Simulation summary

We ran DFT-PBEsol on Fe4Co in R-3m (remark: doubtful) and found that its formation energy is 0.1 eV/atom.
When Nb5TeSeS2 in Cm is calculated with PET-OMat-S (machine-learned potential), the formation energy is -0.7 eV/atom.
We ran DFT-PBE on YScN2 in C2/m (remark: doubtful: it includes the strain energy of another functional's geometry) and found that its formation energy is -2.0 eV/atom.
We ran DFT-PBE on CoB in Pnma (remark: doubtful: it includes the strain energy of another functional's geometry) and found that its formation energy is -0.4 eV/atom.
When Pd4TeS7 in R3 is calculated with PET-OMat-S (machine-learned potential), the formation energy is -0.2 eV/atom.
When ZrNbCN in R3m is calculated with DFT-PBEsol, the formation energy is -1.2 eV/atom.
When Ga3P2As in P3m1 is calculated with vdW-DF-cx (remark: doubtful: it includes the strain energy of another functional's geometry), the formation energy is -0.4 eV/atom.
When Sr3CaMg8 in P3m1 is calculated with PET-MAD-S 1.6 (machine-learned potential), the formation energy is -0.1 eV/atom.
When a two-dimensional structure of PbSnO2 in Pmma (thickness 1 layer) is calculated with revTPSS (remark: doubtful: it includes the strain energy of another functional's geometry), the formation energy is -1.3 eV/atom.
We ran optB88-vdW on Fe4MnCo2Pt in P4/mmm (remark: doubtful: it includes the strain energy of another functional's geometry) and found that its formation energy is 0.0 eV/atom.
We ran DFT (LDA) on wurtzite AlP (remark: doubtful: it includes the strain energy of another functional's geometry) and found that its formation energy is -0.6 eV/atom. In experiments on AlP (sphalerite, F-43m), the formation enthalpy is -166.6 kJ/mol.
We ran DFT-PBE on Sr2CaHg3 in P-3m1 (remark: doubtful: it includes the strain energy of another functional's geometry) and found that its formation energy is -0.5 eV/atom.